Computed values

compound; symmetry; case; theory; thermopower at 600 K for hole doping of 10²⁰ cm⁻³ within the constant scattering time approximation [μV/K]; conductivity effective mass at a hole concentration of 10²⁰ cm⁻³ and 600 K [m0]; complexity factor (p-type, 10²⁰ carriers/cm³, 600 K); maximum p-type power factor at 600 K (τ = 10 fs) [μW/(cm K²)]; maximum p-type power factor along the best axis at 600 K (τ = 10 fs) [μW/(cm K²)]; p-type PF_best/PF_worst at 600 K and the optimal doping for the best axis
tetragonal ThOTe (thorium oxide telluride); P4/nmm; temperature: 600, bands: hse06, doping: 20; Boltzmann transport at a constant relaxation time (r2SCAN's bands fitted to HSE06's, with spin-orbit coupling); 83; 0.35; 0.8; 6.2; 8.1; 3.7
cinnabar (HgS); P3221; temperature: 600, bands: hse06, doping: 20; Boltzmann transport at a constant relaxation time (r2SCAN's bands fitted to HSE06's, with spin-orbit coupling); 312; 1.53; 2.2; 30.1; 38.2; 2.8
Sr3P2; I-42d; temperature: 600, bands: hse06, doping: 20; Boltzmann transport at a constant relaxation time (r2SCAN's bands fitted to HSE06's, with spin-orbit coupling); 225; 1.36; 0.9; 11.1; 15.2; 4.9